First-principles data

monoclinic NbP2 in C2/m, monoclinic, +3.6% [010] uniaxial strain by r²SCAN => E_strain 14.20 meV atom⁻¹, uniaxial tensile stress (negative in compression) 7.576 GPa
orthorhombic YPd in Cmcm, orthorhombic, +2.4% [010] uniaxial strain by PBEsol (remark: doubtful) => E_strain 3.528 meV atom⁻¹
Pb3O4 in Pbam, -0.75% biaxial strain in the (100) plane by r²SCAN => E_strain 0.956 meV atom⁻¹, ⟨σ_∥⟩ (tension positive) -1.217 GPa
tetragonal Mg4CuGa in I422, tetragonal, under biaxial strain of -1.5% in the (100) plane by LDA (remark: doubtful) => E_strain 1.903 meV atom⁻¹
cubic MgTiIrGa in F-43m, cubic, +1% [111] uniaxial strain by SevenNet-l3i5 (machine-learned potential) => E_strain 1.035 meV atom⁻¹, uniaxial tensile stress (negative in compression) 2.194 GPa
trigonal In2Ga2As3Sb in P3m1, trigonal, under biaxial strain of -1% in the (0001) plane by GFN1-xTB (tight binding) => E_strain 1.535 meV atom⁻¹, ⟨σ_∥⟩ (tension positive) -0.955 GPa
monoclinic SrAl4S7 in C2/c, monoclinic, -1% [010] uniaxial strain by PET-MAD-S 1.6 (machine-learned potential) => E_strain 0.450 meV atom⁻¹, uniaxial tensile stress (negative in compression) -0.584 GPa
trigonal AgAlS2 in P3m1, trigonal, ε_biax = +1% in the (10-10) plane, all other strains zero by PET-OMAD-S (machine-learned potential) => E_strain 2.316 meV atom⁻¹, ⟨σ_∥⟩ (tension positive) 2.037 GPa
rhombohedral Y2CBr2 in R-3m, rhombohedral, +1.2% [11-20]/[0001] shear strain by r2SCAN+D3(BJ) => E_strain 0.101 meV atom⁻¹, shear stress component 0.114 GPa
trigonal MgBe5S2Te4 in P3m1, trigonal, -3% [0001] uniaxial strain by r2SCAN+SOC => E_strain 8.136 meV atom⁻¹, uniaxial tensile stress (negative in compression) -4.065 GPa
tetragonal FrCsAt2 in P4/mmm, tetragonal, under biaxial strain of -0.8% in the (001) plane by r²SCAN => E_strain 0.519 meV atom⁻¹, ⟨σ_∥⟩ (tension positive) -0.195 GPa
tetragonal Zn2PBr in I-42d, tetragonal, -1.5% [001] uniaxial strain by r²SCAN => E_strain 0.726 meV atom⁻¹, uniaxial tensile stress (negative in compression) -0.651 GPa
gamma′-TiCo3, under biaxial strain of +0.75% in the (001) plane by MEAM (force field) => E_strain 1.171 meV atom⁻¹, ⟨σ_∥⟩ (tension positive) 2.123 GPa
rhombohedral Al2AsSb in R3m, rhombohedral, +1% [0001] uniaxial strain by MACE-MPA-0 (machine-learned potential) => E_strain 0.755 meV atom⁻¹, uniaxial tensile stress (negative in compression) 0.915 GPa
orthorhombic BaAl2O4 in Ama2, orthorhombic, under biaxial strain of +1% in the (001) plane by MACE-MPA-0 (machine-learned potential) => E_strain 1.706 meV atom⁻¹, ⟨σ_∥⟩ (tension positive) 1.738 GPa
rhombohedral Mg2Pb3S5 in R-3m, rhombohedral, uniaxial [1-100] strain of +2%, laterally clamped by LDA => E_strain 2.892 meV atom⁻¹, uniaxial tensile stress (negative in compression) 2.062 GPa
triclinic HgGaAlS3Se in P1, triclinic, under biaxial strain of -3% in the (010) plane by SevenNet-l3i5 (machine-learned potential) => E_strain 9.350 meV atom⁻¹, ⟨σ_∥⟩ (tension positive) -2.100 GPa
wurtzite ZnS in P6_3mc, hexagonal, ε_biax = +2% in the (10-10) plane, all other strains zero by CHGNet 0.3.0+D3(BJ) (machine-learned potential) => E_strain 8.076 meV atom⁻¹, ⟨σ_∥⟩ (tension positive) 3.148 GPa
cubic Sr2RuH6 in Fm-3m, cubic, under biaxial strain of +2% in the (001) plane by PBEsol => E_strain 3.437 meV atom⁻¹, ⟨σ_∥⟩ (tension positive) 2.276 GPa
tetragonal InGaN2 in P-4m2, tetragonal, ε_biax = +2% in the (100) plane, all other strains zero by r²SCAN => E_strain 12.24 meV atom⁻¹, ⟨σ_∥⟩ (tension positive) 7.248 GPa
chalcostibite CuSbS2 in Pnma, -2.4% biaxial strain in the (001) plane, other dimensions held by r2SCAN+D3(BJ)-ATM => E_strain 11.07 meV atom⁻¹, ⟨σ_∥⟩ (tension positive) -3.804 GPa
2H-WSe2 in P6_3/mmc, hexagonal, +5.4% [11-20]/[0001] shear strain by r2SCAN+D3(BJ) => E_strain 2.993 meV atom⁻¹, shear stress component 0.788 GPa
blue gold (AuIn2), -0.75% [110] uniaxial strain by CHGNet 0.3.0 (machine-learned potential) => E_strain 0.041 meV atom⁻¹, uniaxial tensile stress (negative in compression) -0.069 GPa
Li5HF4 in R-3m, +3% biaxial strain in the (0001) plane, other dimensions held by PET-MAD-S 1.6 (machine-learned potential) => E_strain 7.021 meV atom⁻¹, ⟨σ_∥⟩ (tension positive) 4.397 GPa